Computed values

Compound & System & Method & Remark & Result \\
\hline
bare Cu(100) & ordered monolayer of the carboxylic acid C13H26O2 (R-COOH → RCOO* + ½ H2, R = dodecyl), 5.26 molecules per nm², 2 per cell & optB88-vdW on rev-vdW-DF2 geometries & not checked against measurements & reaction energy per molecule (from the uncoated surface and the gas, negative if favourable) -2.41 eV \\
pristine α-Al$_{2}$O$_{3}$(0001) & ordered monolayer of the amine C12H27N (R-NH2 → RNH2*, R = dodecyl), 2.56 × 10¹⁴ molecules/cm², 1 per cell & rev-vdW-DF2 & not checked against measurements & reaction energy per molecule (from the uncoated surface and the gas, negative if favourable) -2.74 eV; reaction energy per area (from the uncoated surface and the gas, negative if favourable) -7.0 eV/nm² \\